Calculated properties

N_{i} in 4H-carborundum [P6_3mc, no. 186] (4H polytype, neutral, 1 unpaired electron, 1e20 defects/cm³) was studied in PBEsol (partly with r²SCAN force constants) + T-matrix and Boltzmann transport (remark: the same calculation in r2SCAN missed its lab check; leaves out scattering by the defect's spin or reorientation; from a small supercell, whose images affect the defect strongly), where its average rate of phonon scattering by defects at 2 THz equals 0.45 ns⁻¹, its average rate of phonon scattering by defects at 3 THz equals 3.3 ns⁻¹, its average rate of phonon scattering by defects at 4 THz equals 21 ns⁻¹, its average rate of phonon scattering by defects at 6 THz equals 170 ns⁻¹, its average rate of phonon scattering by defects at 8 THz equals 110 ns⁻¹ and its average rate of phonon scattering by defects at 12 THz equals 67 ns⁻¹.